Simulation summary

- Te-doped Ge (Fd-3m, 8.1×10²⁰ cm⁻³, 1.85 at.% substitutional Te), periodic array of neutral dopants, at the undoped r2SCAN lattice, no spin-orbit coupling, conduction band edge taken at L: HSE06 on r2SCAN geometries (remark: this method missed its lab check; the band edge that is followed isn't the host's outermost in this method) calculated doped-minus-undoped band gap difference using the host-like band edges -0.134 eV
- As-doped Si (Fd-3m, 2.3×10²⁰ cm⁻³, 0.463 at.% substitutional As), periodic array of neutral dopants, at the undoped r2SCAN lattice, no spin-orbit coupling: r²SCAN (remark: the same calculation in HSE06 missed its lab check) calculated doped-minus-undoped band gap difference using the host-like band edges -0.010 eV
- heavily nitrogen-doped 3C-SiC (F-43m) with 0.926% silicon-site substitution (4.5×10²⁰ cm⁻³), periodic array of neutral dopants, at the undoped r2SCAN lattice, site symmetry 3m, no spin-orbit coupling: TASK on r2SCAN geometries (remark: not checked against measurements; other states lie between the host-like edges) calculated doped-minus-undoped band gap difference using the host-like band edges 0.029 eV
- Si (Fd-3m) with N on 3.12% of the Si sites (1.5×10²¹ cm⁻³), periodic array of neutral dopants, at the undoped r2SCAN lattice, site symmetry 3m, no spin-orbit coupling: LAK on r2SCAN geometries (remark: not checked against measurements; another form is close in energy, and other methods may prefer it; other states lie between the host-like edges) calculated doped-minus-undoped band gap difference using the host-like band edges 0.030 eV
- 2H-stacked WS2 (P63/mmc) in which niobium substitutes for 3.12% of the tungsten atoms (impurity density 5.7×10²⁰ cm⁻³), bulk layered crystal, periodic array of neutral dopants, at the undoped r2SCAN+rVV10 lattice, no spin-orbit coupling: LAK on r2SCAN+rVV10 geometries (remark: the same calculation in HSE06 missed its lab check) calculated doped-minus-undoped band gap difference using the host-like band edges -0.039 eV
- beta-Ga2O3 (C2/m) containing 3.2×10²¹ fluorine atoms per cubic centimeter in place of 5.56% of its oxygen atoms, periodic array of neutral dopants, site beside 3 Ga (1 of them tetrahedral), at the undoped r2SCAN lattice, site symmetry m, no spin-orbit coupling: r²SCAN (remark: the same calculation in HSE06 missed its lab check; another form is close in energy, and other methods may prefer it) calculated doped-minus-undoped band gap difference using the host-like band edges -0.161 eV
- F-43m InP host with tellurium incorporated at 3.7% of the phosphorus lattice positions (7.3×10²⁰ cm⁻³), periodic array of neutral dopants, at the undoped r2SCAN+rVV10 lattice, no spin-orbit coupling: TASK on r2SCAN geometries (remark: the same calculation in HSE06 missed its lab check) calculated doped-minus-undoped band gap difference using the host-like band edges -0.003 eV
- 2H-WSe2 (P63/mmc) with As on 1.56% of the Se sites (5.0×10²⁰ cm⁻³), bulk layered crystal, periodic array of neutral dopants, at the undoped r2SCAN+rVV10 lattice, no spin-orbit coupling: r2SCAN on r2SCAN+rVV10 geometries (remark: the same calculation in HSE06 missed its lab check) calculated doped-minus-undoped band gap difference using the host-like band edges -0.037 eV
- P6₃mc phase of ZnO with 2.08% of its zinc atoms replaced by zirconium (8.8×10²⁰ cm⁻³), periodic array of neutral dopants, at the undoped r2SCAN lattice, no spin-orbit coupling: LAK on r2SCAN geometries (remark: the same calculation in HSE06 missed its lab check) calculated doped-minus-undoped band gap difference using the host-like band edges -0.006 eV
- bismuth-doped Si3Ge (P-4m2) with [Bi_Si] = 1.5×10²¹ cm⁻³ (4.17% of that sublattice), ordered alloy, periodic array of neutral dopants, site beside 2 Si and 2 Ge, at the undoped r2SCAN lattice, site symmetry mm2, no spin-orbit coupling: LAK on r2SCAN geometries (remark: the same calculation in HSE06 missed its lab check; another form is close in energy, and other methods may prefer it) calculated doped-minus-undoped band gap difference using the host-like band edges -0.039 eV
- tetragonal SnO2 (P42/mnm) with 2.08% of the O atoms replaced by S (1.1×10²¹ cm⁻³), periodic array of neutral dopants, at the undoped r2SCAN lattice, site symmetry m, no spin-orbit coupling: HSE06 on r2SCAN geometries (remark: this method missed its lab check; another form is close in energy, and other methods may prefer it; other states lie between the host-like edges) calculated doped-minus-undoped band gap difference using the host-like band edges 0.196 eV
- carbon-doped Si3Ge (P-4m2) with [C_Ge] = 1.5×10²¹ cm⁻³ (12.5% of that sublattice), ordered alloy, periodic array of neutral dopants, at the undoped r2SCAN lattice, no spin-orbit coupling: LAK on r2SCAN geometries (remark: the same calculation in HSE06 missed its lab check) calculated doped-minus-undoped band gap difference using the host-like band edges -0.007 eV
- F-43m SiGe host with tin incorporated at 0.926% of the germanium lattice positions (2.2×10²⁰ cm⁻³), ordered alloy, periodic array of neutral dopants, at the undoped r2SCAN lattice, no spin-orbit coupling: r²SCAN (remark: the same calculation in HSE06 missed its lab check) calculated doped-minus-undoped band gap difference using the host-like band edges -0.006 eV
- InAs (F-43m) with Si on 3.12% of the In sites (5.6×10²⁰ cm⁻³), periodic array of neutral dopants, at the undoped r2SCAN+rVV10 lattice, no spin-orbit coupling: HSE06 on r2SCAN geometries (remark: this method missed its lab check) calculated doped-minus-undoped band gap difference using the host-like band edges -0.090 eV
- In2O3 (Ia-3) at a substitutional Y doping level of 1.9×10²¹/cm³ (6.25% of In positions), periodic array of neutral dopants, site beside 6 O, at the undoped r2SCAN lattice, site symmetry 2, no spin-orbit coupling: HSE06 on r2SCAN geometries (remark: this method missed its lab check; another form is close in energy, and other methods may prefer it) calculated doped-minus-undoped band gap difference using the host-like band edges 0.232 eV
- F-43m SiGe host with carbon incorporated at 0.926% of the silicon lattice positions (2.2×10²⁰ cm⁻³), ordered alloy, periodic array of neutral dopants, at the undoped r2SCAN lattice, no spin-orbit coupling: LAK on r2SCAN geometries (remark: the same calculation in HSE06 missed its lab check) calculated doped-minus-undoped band gap difference using the host-like band edges 0.003 eV
- InAs (F-43m) with B on 6.25% of the In sites (1.1×10²¹ cm⁻³), periodic array of neutral dopants, at the undoped r2SCAN+rVV10 lattice, no spin-orbit coupling: LAK on r2SCAN geometries (remark: the same calculation in HSE06 missed its lab check) calculated doped-minus-undoped band gap difference using the host-like band edges -0.232 eV
- cubic In2O3 (space group Ia-3) in which Sb replaces 3.12% of the In atoms (9.5×10²⁰ cm⁻³), periodic array of neutral dopants, site beside 6 O, at the undoped r2SCAN lattice, site symmetry -3, no spin-orbit coupling: TASK on r2SCAN geometries (remark: the same calculation in HSE06 missed its lab check; another form is close in energy, and other methods may prefer it; its carriers just fill a band of the ordered array, and might be free in a random alloy) calculated doped-minus-undoped band gap difference using the host-like band edges -0.240 eV
- 3C-SiC (F-43m) with Te on 0.926% of the Si sites (4.5×10²⁰ cm⁻³), periodic array of neutral dopants, at the undoped r2SCAN lattice, no spin-orbit coupling: TASK on r2SCAN geometries (remark: the same calculation in HSE06 missed its lab check) calculated doped-minus-undoped band gap difference using the host-like band edges -0.084 eV
- tetragonal SnO2 (P42/mnm) with 4.17% of the Sn atoms replaced by Ti (1.1×10²¹ cm⁻³), periodic array of neutral dopants, at the undoped r2SCAN lattice, no spin-orbit coupling: r²SCAN (remark: the same calculation in HSE06 missed its lab check) calculated doped-minus-undoped band gap difference using the host-like band edges 0.110 eV
- F-43m GaAs host with cadmium incorporated at 3.12% of the gallium lattice positions (6.9×10²⁰ cm⁻³), periodic array of neutral dopants, at the undoped r2SCAN lattice, no spin-orbit coupling: LAK on r2SCAN geometries (remark: the same calculation in HSE06 missed its lab check) calculated doped-minus-undoped band gap difference using the host-like band edges -0.074 eV
- beta-Ga2O3 (C2/m) containing 3.2×10²¹ germanium atoms per cubic centimeter in place of 8.33% of its gallium atoms, periodic array of neutral dopants, site beside 4 O, at the undoped r2SCAN lattice, site symmetry m, no spin-orbit coupling: r²SCAN (remark: the same calculation in HSE06 missed its lab check; another form is close in energy, and other methods may prefer it) calculated doped-minus-undoped band gap difference using the host-like band edges -0.292 eV
- F-43m GaAs host with selenium incorporated at 3.7% of the arsenic lattice positions (8.1×10²⁰ cm⁻³), periodic array of neutral dopants, at the undoped r2SCAN lattice, no spin-orbit coupling: LAK on r2SCAN geometries (remark: the same calculation in HSE06 missed its lab check) calculated doped-minus-undoped band gap difference using the host-like band edges -0.091 eV
- B-substituted 4H-SiC (P63mc, dopant concentration 7.6×10²⁰ cm⁻³, 1.56% of Si positions), periodic array of neutral dopants, site beside 4 C (hexagonal), at the undoped r2SCAN lattice, site symmetry 3m, no spin-orbit coupling: HSE06 on r2SCAN geometries (remark: this method missed its lab check; another form is close in energy, and other methods may prefer it) calculated doped-minus-undoped band gap difference using the host-like band edges -0.078 eV